Computed values

According to SevenNet-0 (machine-learned potential), In6N4PAs [P3m1] has a ΔHf of 0.12 eV/atom.
At the PET-OMat-S (machine-learned potential) level, Co5Si3 [Cmmm] shows a ΔHf of -0.47 eV/atom.
According to HSE06, In2B2NAs3 [Amm2] (remark: doubtful: it relaxed to a cell whose proportions differ from the given one's by over 8%) has a ΔHf of 0.27 eV/atom.
According to BEEF-vdW, C10H8Br2F2Sb2Ni [P-1] (remark: doubtful: it includes the strain energy of another functional's geometry) has a ΔHf of -0.06 eV/atom.
At the r2SCAN level, CaTa2Sb2O11 [Cm] shows a ΔHf of -2.37 eV/atom.
At the optB86b-vdW level, CdIrF6 [R-3] (remark: doubtful: it includes the strain energy of another functional's geometry) shows a ΔHf of -1.79 eV/atom.
According to PBEsol, FePt6Ag [I4/mmm] has a ΔHf of -0.06 eV/atom.
At the BEEF-vdW level, ordered MoS0.5Se0.5Te [P3m1] shows a ΔHf of -0.45 eV/atom.
According to r2SCAN+rVV10, InAl3N3Sb [P3m1] has a ΔHf of -1.12 eV/atom.
According to PBEsol, Ru2PtNiSi4 [Amm2] has a ΔHf of -0.57 eV/atom.
According to vdW-DF2, Ga4AlBAs6 [P3m1] has a ΔHf of -0.21 eV/atom.
At the TPSS level, Sc3Sb2Te [P-3m1] (remark: doubtful: it includes the strain energy of another functional's geometry) shows a ΔHf of -1.09 eV/atom.
According to LDA, RbGeCl3 [Pmn21] (remark: doubtful: it includes the strain energy of another functional's geometry) has a ΔHf of -1.40 eV/atom.
At the r2SCAN level, C14H18Ag2Cl4N2 [C2/m] (remark: doubtful: it includes the strain energy of another functional's geometry) shows a ΔHf of -0.19 eV/atom.
At the AM05 level, Zr3Pt4Sb2As2 [I-42m] (remark: doubtful: it includes the strain energy of another functional's geometry) shows a ΔHf of -0.76 eV/atom.
At the vdW-DF level, Cd2Hg3S5 [R3m] (remark: doubtful: it includes the strain energy of another functional's geometry) shows a ΔHf of -0.51 eV/atom.